| crystal | symmetry | functional | lightness (L*) | color coordinate a* | b* coordinate in CIELAB colour space | metric chroma C*ab |
|---|---|---|---|---|---|---|
| Ag₃In₂SbSe₆ | P3̄m1, trigonal | DFT-r2SCAN | 71 | 0.00 | -8 | 8 |
| Se₂TeTl₄ | Cmcm, orthorhombic | r2SCAN+rVV10 | 64 | 2 | -3 | 3 |
| Ga₃Sr₂Zn | Fmmm, orthorhombic | DFT-r2SCAN | 77 | 5 | 31 | 32 |
| CSnTiZr | P3̄m1, trigonal | DFT-r2SCAN | 75 | -2 | 1 | 2 |
| Pd5Au6Zn | Immm | DFT-r2SCAN | 80 | 1 | 5 | 5 |
| InLaPd₂ | Pmma, orthorhombic | DFT-r2SCAN | 77 | 1 | 5 | 5 |
| IrPd₂Sb₆ | P3̄1m, trigonal | DFT-r2SCAN | 83 | 0.00 | 0.00 | 0.00 |
| GePd₃Sn₄Sr₂ | P4̄m2, tetragonal | DFT-r2SCAN | 79 | 3 | 11 | 12 |
| C₂₀H₈NiS₁₂ | P1̄, triclinic | r2SCAN+rVV10 | 48 | -4 | -2 | 4 |
| C₃N₃S₂Ti₈ | P3̄m1, trigonal | DFT-r2SCAN | 76 | 9 | 11 | 14 |
| Y6P2Se3S | C2/m | DFT-r2SCAN | 50 | 38 | 2 | 38 |
| HfNiB4 | Pbam | DFT-r2SCAN | 72 | 1 | 7 | 7 |
| BiHf₂ | C2/m, monoclinic | DFT-r2SCAN | 78 | 1 | 3 | 3 |
| Fe₂HfTa | Fm3̄m, cubic | DFT-r2SCAN | 78 | 1 | 1 | 1 |
| Co₃Ir₃Mo₂ | P6̄m2, hexagonal | DFT-r2SCAN | 85 | -1 | -1 | 1 |
| Au₂IrMg₈ | C2/m, monoclinic | DFT-r2SCAN | 82 | 2 | -5 | 5 |
| AlFe₂Ge | P4/mmm, tetragonal | DFT-r2SCAN | 73 | 5 | 0.00 | 5 |
| ordered Li₂BaGe₀.₅Si₀.₅ | Pmm2, orthorhombic | DFT-r2SCAN | 72 | -1 | -2 | 2 |
| Y4Ni4Al | C2/m | DFT-r2SCAN | 80 | 0.00 | 2 | 2 |
| ThTc2 | P63/mmc | DFT-r2SCAN | 84 | 1 | 1 | 1 |
| MgAgGa | I4mm | DFT-r2SCAN | 85 | 3 | -6 | 7 |
| Al₄LaRu | Pmma, orthorhombic | DFT-r2SCAN | 77 | 1 | 1 | 1 |
| CoPd₂Ti₃ | P4/mmm, tetragonal | DFT-r2SCAN | 72 | 5 | -1 | 6 |
| Ge₂InPd₈ | C2/m, monoclinic | DFT-r2SCAN | 79 | 2 | 6 | 6 |
| HfFe3B2 | P6/mmm | DFT-r2SCAN | 80 | -2 | 9 | 9 |
| La₃MgRh₈ | R3m, rhombohedral | DFT-r2SCAN | 81 | 2 | 6 | 6 |
| Cu₃SSe | Ama2, orthorhombic | DFT-r2SCAN | 45 | -7 | -8 | 10 |
| Ti2Ir3In | P4/mmm | DFT-r2SCAN | 77 | 1 | 0.00 | 1 |
| Ru₄YZr₃ | R3̄m, rhombohedral | DFT-r2SCAN | 75 | 4 | 2 | 4 |
| Ba₃Pd₃Zn₈ | Immm, orthorhombic | DFT-r2SCAN | 78 | 3 | 4 | 5 |
| Ag₄Lu | I4/m, tetragonal | DFT-r2SCAN | 84 | -1 | 6 | 6 |
| Ag₆Mg₅ | Immm, orthorhombic | DFT-r2SCAN | 93 | -1 | 0.00 | 1 |